HgCN2 (space group P21/c) | r2SCAN+rVV10 | CBM effective mass 1.51 m_e
Hf3Si3N8 (space group C2) | HSE06 | CBM effective mass 0.65 m_e
CaBiSe2Br (space group C2/m), +0.75% biaxial strain in the (001) plane | N12 | CBM effective mass 0.29 m_e
Na2I3BrF2 (space group I4mm) | PBEsol | CBM effective mass 1.01 m_e
AgAuGeO2 (space group C2/c), on the lattice of AgAuSnO2 | r2SCAN (remark: doubtful) | CBM effective mass 1.46 m_e
BaPb2Te3 (space group P-3m1), -1% biaxial strain in the (0001) plane | AM05 | CBM effective mass 0.18 m_e
Mg2ZnCdO4 (space group P1), P1 order | vdW-DF2 | CBM effective mass 0.23 m_e
C3H3IN2O3 (space group P21/m) | r2SCAN+rVV10 (remark: doubtful) | CBM effective mass 7.34 m_e
LaCuOS (space group P4/nmm), on the lattice of LaCuOSe | LDA | CBM effective mass 0.30 m_e
C28H24N2O4S4 (space group P-1), at 1 GPa | r2SCAN+D3(BJ) | CBM effective mass 1.85 m_e
Rb3VSeTe3 (space group R3m) | PBEsol | CBM effective mass 1.08 m_e
C18H16N2O4 (space group P-1) | HSE06+D3(BJ) (remark: doubtful) | CBM effective mass 2.81 m_e
Cs2Na2HgSb2 (space group R-3m) | r2SCAN | CBM effective mass 0.29 m_e
1T-Gd2CCl2 (space group P-3m1) | rVV10 | CBM effective mass 0.29 m_e
CsRb2I3Br6 (space group C2/m) | PBEsol+D3(BJ) | CBM effective mass 0.70 m_e
TlCaSbCl6 (space group P312) | r2SCAN | CBM effective mass 1.22 m_e